DFT results

compound, space group, case, method, remark, result, experimental value
ordered W0.5Mo0.5O3, P4/mmm, -, DFT (LDA), without LO-TO splitting, highest Γ-point phonon frequency 967 cm⁻¹, -
BaSnO2, P4mm, -, rev-vdW-DF2, -, volume per atom 18.5 A^3/atom, -
Sr2HfTiO6, Amm2, [001]–[100] shear strain: +1.5%, WC, doubtful, direction-averaged hole mass mh (harmonic mean) 1.357 m0, -
CsCl-type LuAu, -, -, DFT-PBEsol, -, theoretical density 14.66 g/cm3; average nearest-neighbour interatomic distance 3.013 Å; cell parameter a 3.479 Å; average nearest-neighbor distance at the 8-coordinate Lu site 3.013 Å, "a = 3.495 Å (CsCl type, 298 K)"